According to DFT-r2SCAN, LuNi7O12(110) surface (Im-3) has a surface energy γ of 1.73 J/m^2.

At the r2SCAN+rVV10 level, BaSn3S4(11-1) surface (Pm) shows a surface energy γ of 0.43 J/m^2.

At the DFT-r2SCAN level, orthorhombic zinc tin nitride(010) surface (Pna2_1) shows a surface energy γ of 1.63 J/m^2.

At the r2SCAN+rVV10 level, CsK8Br(01-15) surface (R3m) shows a surface energy γ of 0.16 J/m^2.